DFT results

1. amorphous InGaZnO4, Zn atom (bonded to 4 O at 1.92 to 2.01 Å), defect-free, quenched sample 3: r²SCAN (remark: such values missed their lab check; a learned potential made the glass) C_Q(⁶⁷Zn) 29.4 MHz, η (EFG) 0.34
2. amorphous In-Ga-Zn oxide (In:Ga:Zn = 1:3:6), Zn atom (bonded to 3 O and 1 H; to 4 O without the defect; 2.20 Å from the defect) at an O vacancy holding two H (charge 0; as two H on metals; the missing O was bonded to 1 In, 1 Ga and 2 Zn; nearest metals Ga at 1.8 Å, Zn at 1.8 Å, Zn at 2.5 Å, In at 2.9 Å and Zn at 3.5 Å): LAK on r2SCAN geometries (remark: such values missed their lab check; a learned potential made the glass; includes a lasting rearrangement of the glass) C_Q(⁶⁷Zn) 45.9 MHz
3. a-InZnO (In:Zn = 1:5), Zn atom (bonded to 4 O at 1.98 to 2.04 Å), no defects, quench #1: r2SCAN with semicore states (remark: such values missed their lab check; a learned potential made the glass) C_Q(⁶⁷Zn) -18.7 MHz
4. amorphous In-Ga-Zn oxide (In:Ga:Zn = 1:1:4), Zn atom (bonded to 5 O; 3.32 Å from the defect) at interstitial H (charge +1; as a hydroxyl; nearest metals Zn at 2.3 Å, Ga at 2.4 Å, Ga at 2.7 Å, Zn at 2.8 Å and Zn at 3.2 Å): HSE06 on r2SCAN geometries (remark: such values missed their lab check; a learned potential made the glass; includes a lasting rearrangement of the glass) C_Q(⁶⁷Zn) -13.5 MHz
5. a-InZnO (In:Zn = 1:3), Zn atom (bonded to 5 O; 3.27 Å from the defect) at an O vacancy (charge 0; the missing O was bonded to 2 In and 2 Zn; nearest metals In at 1.7 Å, Zn at 2.3 Å, In at 2.5 Å, Zn at 2.6 Å and Zn at 3.1 Å): LAK on r2SCAN geometries (remark: such values missed their lab check; a learned potential made the glass; it may ionize in a larger cell; includes a lasting rearrangement of the glass) C_Q(⁶⁷Zn) 24.3 MHz
6. amorphous In-Zn oxide (In:Zn = 1:1), Zn atom (bonded to 4 O; 3.02 Å from the defect) at interstitial H (charge -1; as a hydroxyl; nearest metals Zn at 2.5 Å, Zn at 2.6 Å, Zn at 2.7 Å, In at 2.8 Å and Zn at 3.0 Å): r²SCAN (remark: such values missed their lab check; a learned potential made the glass; it may ionize in a larger cell; metals trap two of the electrons, and in HSE06 such forms are almost never as stable as charge +1; includes a lasting rearrangement of the glass) C_Q(⁶⁷Zn) 33.0 MHz, η (EFG) 0.65
7. amorphous phase of In-Ga-Zn-O with 1:1:2 cation stoichiometry, Zn atom (bonded to 4 O; 3.95 Å from the defect) at an O vacancy (charge +2; the missing O was bonded to 3 In and 1 Zn; nearest metals In at 2.1 Å, In at 2.2 Å, Zn at 2.4 Å, In at 2.8 Å and Zn at 3.5 Å): HSE06 on r2SCAN geometries (remark: such values missed their lab check; a learned potential made the glass; includes a lasting rearrangement of the glass) C_Q(⁶⁷Zn) 19.3 MHz
8. amorphous phase of In-Ga-Zn-O with 5:1:6 cation stoichiometry, Zn atom (bonded to 4 O; 2.55 Å from the defect) at an O vacancy holding two H (charge +2; as one H on metal and a hydroxyl; the missing O was bonded to 2 In and 1 Ga; nearest metals Ga at 1.7 Å, In at 2.1 Å, Zn at 3.2 Å, In at 3.3 Å and Zn at 3.4 Å): LAK on r2SCAN geometries (remark: such values missed their lab check; a learned potential made the glass) C_Q(⁶⁷Zn) 12.1 MHz